First-principles data

compound	symmetry	theory	ω$_{p}$ [eV]	Fermi velocity v$_{F}$ (rms) [×10⁵ m/s]	ρ$_{0}$ × λ [×10⁻¹⁶ Ω m²]	ω$_{p}$,min [eV]	ω$_{p}$,max [eV]	product of bulk resistivity and mean free path (ρ$_{0λ}$) along the optimal axis [×10⁻¹⁶ Ω m²]
MoCrB	Pmma	r2SCAN	2.70	2.61	20.1	2.31	3.15	16.5
Y-Pd-Pt-Ga compound YPdPt$_{2}$Ga$_{2}$	#164	r2SCAN	5.89	7.71	12.0	4.32	6.53	10.0
Y2Ni2In	P4/mbm	r2SCAN	3.80	4.18	15.7	3.45	4.41	12.6
Nb3Mo3Al2	R32	r2SCAN	2.94	2.37	14.3	2.93	2.95	14.0
niobium manganese boride NbMnB	#189	r2SCAN	2.25	2.37	25.0	1.95	2.76	15.8
Y$_{8}$P$_{3}$OS$_{4}$	#166	r2SCAN	3.97	6.18	20.7	3.58	4.15	19.2
PdTe	R-3m	r²SCAN+rVV10	6.30	8.45	10.8	5.19	6.79	9.39
Zr-Fe-Cu compound Zr$_{6}$FeCu	#139	r2SCAN	3.31	3.47	16.6	2.56	3.63	13.9